Relaxed structures from a DFT study of Sc at the Σ17 (410)[001] symmetric tilt grain boundary in fcc Cu

They can include metastable forms and reference structures, such as a clean host or a free molecule. Learned potentials proposed many of the starting structures, and made any amorphous part.

A bicrystal and its third vector (Cu161Sc), relaxed in r2SCAN:
162
Lattice="5.3635 -7.3714 0 5.3635 7.3714 0 0 0 24.0563" pbc="T T T"
Cu 3.577 -4.216 -0.001
Cu 7.159 -4.216 -0.001
Cu 1.791 -2.366 -0.001
Cu 5.368 -2.371 -0.001
Cu 8.945 -2.366 -0.001
Cu 3.58 -0.566 -0.001
Cu 7.156 -0.566 -0.001
Cu 5.368 3.156 -0.001
Cu 5.368 6.81 -0.001
Cu 5.368 -5.793 1.153
Cu 3.584 1.574 1.154
Cu 7.152 1.574 1.154
Cu 1.793 -0.207 1.534
Cu 5.368 -0.214 1.535
Cu 8.943 -0.207 1.534
Cu 3.579 -2.05 1.856
Cu 7.157 -2.05 1.856
Cu 5.368 5.327 1.857
Cu 5.368 -3.662 2.2
Cu 3.583 3.709 2.199
Cu 7.153 3.709 2.199
Cu 1.794 2.005 2.74
Cu 5.368 2.002 2.746
Cu 8.943 2.005 2.74
Cu 5.368 -7.178 3.211
Cu 3.583 0.187 3.214
Cu 7.154 0.187 3.214
Cu 1.794 -1.552 3.622
Cu 5.368 -1.558 3.627
Cu 8.942 -1.552 3.622
Cu 3.58 -3.256 4.035
Cu 7.156 -3.256 4.035
Cu 5.368 4.119 4.035
Cu 5.368 -4.968 4.449
Cu 3.578 2.399 4.448
Cu 7.158 2.399 4.448
Cu 5.368 0.643 4.908
Cu 1.794 0.651 4.906
Cu 8.942 0.652 4.906
Cu 3.582 -1.106 5.371
Cu 7.154 -1.106 5.371
Cu 5.368 6.276 5.36
Cu 5.368 -2.833 5.804
Cu 3.579 4.541 5.791
Cu 7.158 4.541 5.791
Cu 3.579 -4.549 6.206
Cu 7.157 -4.549 6.206
Cu 5.368 2.812 6.19
Cu 5.368 -6.267 6.627
Cu 3.585 1.092 6.628
Cu 7.151 1.092 6.628
Cu 5.368 -0.664 7.091
Cu 1.792 -0.649 7.075
Cu 8.945 -0.649 7.075
Cu 5.368 4.956 7.514
Cu 3.576 -2.411 7.556
Cu 7.16 -2.411 7.556
Cu 5.368 -4.119 7.977
Cu 3.598 3.239 7.958
Cu 7.138 3.239 7.958
Cu 5.368 1.531 8.382
Cu 1.799 1.553 8.371
Cu 8.938 1.553 8.371
Cu 3.574 -0.202 8.78
Cu 7.162 -0.202 8.78
Cu 5.368 7.18 8.77
Cu 1.748 -1.997 9.216
Cu 8.988 -1.997 9.216
Cu 5.368 -2.022 9.29
Cu 3.526 -3.715 9.804
Cu 7.21 -3.715 9.804
Cu 5.368 3.66 9.818
Cu 5.368 -5.311 10.142
Cu 3.609 2.009 10.148
Cu 7.127 2.009 10.148
Cu 5.368 0.145 10.482
Cu 1.77 0.237 10.458
Cu 8.966 0.237 10.458
Cu 3.452 -1.552 10.84
Cu 7.285 -1.552 10.84
Cu 5.368 5.808 10.867
Cu 5.368 -6.775 12.027
Sc 5.368 -3.096 12.027
Cu 3.595 0.526 12.027
Cu 7.141 0.526 12.027
Cu 1.873 2.296 12.027
Cu 5.368 2.341 12.027
Cu 8.864 2.296 12.027
Cu 3.58 4.192 12.027
Cu 7.156 4.192 12.027
Cu 3.452 -1.552 13.214
Cu 7.285 -1.552 13.214
Cu 5.368 5.808 13.187
Cu 5.368 0.145 13.572
Cu 1.771 0.237 13.596
Cu 8.966 0.237 13.596
Cu 5.368 -5.311 13.912
Cu 3.609 2.009 13.906
Cu 7.128 2.009 13.906
Cu 3.526 -3.715 14.25
Cu 7.21 -3.715 14.25
Cu 5.368 3.66 14.236
Cu 1.748 -1.997 14.838
Cu 5.368 -2.022 14.765
Cu 8.988 -1.997 14.838
Cu 3.574 -0.202 15.274
Cu 7.162 -0.202 15.274
Cu 5.368 7.18 15.284
Cu 5.368 1.531 15.672
Cu 1.799 1.553 15.683
Cu 8.938 1.553 15.683
Cu 5.368 -4.119 16.077
Cu 3.598 3.239 16.096
Cu 7.138 3.239 16.096
Cu 3.576 -2.411 16.498
Cu 7.16 -2.411 16.498
Cu 5.368 4.956 16.54
Cu 5.368 -0.664 16.964
Cu 1.792 -0.649 16.979
Cu 8.945 -0.649 16.979
Cu 5.368 -6.267 17.427
Cu 3.585 1.092 17.426
Cu 7.151 1.092 17.426
Cu 3.579 -4.548 17.848
Cu 7.157 -4.548 17.848
Cu 5.368 2.812 17.865
Cu 5.368 -2.833 18.25
Cu 3.579 4.541 18.264
Cu 7.158 4.541 18.264
Cu 3.582 -1.106 18.683
Cu 7.154 -1.106 18.683
Cu 5.368 6.277 18.694
Cu 5.368 0.643 19.147
Cu 1.794 0.652 19.148
Cu 8.942 0.652 19.148
Cu 5.368 -4.968 19.606
Cu 3.578 2.399 19.606
Cu 7.158 2.399 19.606
Cu 3.581 -3.256 20.019
Cu 7.156 -3.256 20.019
Cu 5.368 4.119 20.019
Cu 1.794 -1.552 20.432
Cu 5.368 -1.558 20.428
Cu 8.942 -1.552 20.432
Cu 5.368 -7.178 20.843
Cu 3.583 0.187 20.84
Cu 7.154 0.187 20.84
Cu 1.794 2.005 21.315
Cu 5.368 2.002 21.308
Cu 8.943 2.005 21.315
Cu 5.368 -3.662 21.855
Cu 3.583 3.709 21.855
Cu 7.153 3.709 21.855
Cu 3.579 -2.05 22.199
Cu 7.157 -2.05 22.199
Cu 5.368 5.327 22.198
Cu 1.793 -0.207 22.52
Cu 5.368 -0.214 22.52
Cu 8.943 -0.207 22.52
Cu 5.368 -5.793 22.902
Cu 3.584 1.574 22.901
Cu 7.152 1.574 22.901

A bicrystal and its third vector (Cu53Sc), relaxed in r2SCAN:
54
Lattice="3.5757 0 0 -1.7878 7.3714 0 0 0.0001 24.157" pbc="T T T"
Cu 1.79 3.162 0.001
Cu 0.002 5.01 0
Cu 1.79 6.814 0
Cu 0.002 1.582 1.154
Cu 0.002 7.169 1.537
Cu 1.79 5.33 1.858
Cu 0.002 3.716 2.203
Cu 1.79 2.013 2.74
Cu 0.002 0.199 3.214
Cu 0.002 5.827 3.627
Cu 1.79 4.126 4.038
Cu 0.003 2.411 4.447
Cu 1.79 0.658 4.904
Cu 1.79 6.278 5.37
Cu 0.003 4.546 5.797
Cu 1.79 2.822 6.203
Cu 0.002 1.102 6.624
Cu 0.002 6.718 7.075
Cu 1.79 4.953 7.542
Cu 0.003 3.239 7.968
Cu 1.79 1.545 8.375
Cu 1.791 7.174 8.76
Cu 0.003 5.37 9.242
Cu 1.791 3.659 9.815
Cu 0.003 2.006 10.159
Cu 1.791 0.216 10.463
Cu 1.791 5.877 10.845
Cu 0.003 0.529 12.078
Cu 1.791 2.206 12.078
Sc 0.003 4.243 12.079
Cu 1.791 5.877 13.312
Cu 1.791 0.216 13.693
Cu 0.003 2.006 13.997
Cu 1.791 3.659 14.342
Cu 0.003 5.37 14.915
Cu 1.791 7.174 15.397
Cu 1.791 1.545 15.782
Cu 0.003 3.239 16.188
Cu 1.791 4.953 16.615
Cu 0.003 6.718 17.081
Cu 0.003 1.102 17.532
Cu 1.791 2.823 17.954
Cu 0.003 4.546 18.359
Cu 1.791 6.278 18.786
Cu 1.79 0.658 19.252
Cu 0.003 2.411 19.709
Cu 1.791 4.127 20.119
Cu 0.003 5.827 20.529
Cu 0.003 0.2 20.942
Cu 1.79 2.014 21.416
Cu 0.003 3.717 21.953
Cu 1.79 5.331 22.298
Cu 0.002 7.17 22.62
Cu 0.003 1.583 23.003
